Computed values

crystal  symmetry  system  theory  remark  result
Mo  Im-3m  H-O pair (interstitial H and interstitial O), 108-site supercell, 2.29 Å apart, sharing 1 host neighbour, H beside 4 Mo, O beside 4 Mo  r²SCAN  -  change in relaxation volume upon pair formation 0.8 Å^3; max. displacement of a matrix atom 0.29 angstrom; H Bader charge -0.51 e; minimum H-Mo distance 1.86 angstrom; O Bader charge -1.23 e; minimum O-Mo distance 1.94 angstrom
β-Si3N4  No. 176  carbon atom occupying a silicon lattice site complexed with a carbon atom occupying a silicon lattice site, total magnetic moment 1 μB for q = -1 and 0 μB for q = -2, metastable configuration at q = -1  HISS  one charge is never the lowest (negative U); such values missed their lab check  photon energy of vertical emission on electron capture at charge -1, if radiative 3.68 eV; vertical defect-to-conduction-band transition energy, initial charge -2 5.62 eV; vertical transition energy for radiative hole capture, initial charge state -2 1.01 eV; vertical optical ionization energy, hole to the valence band, initial charge state -1 2.95 eV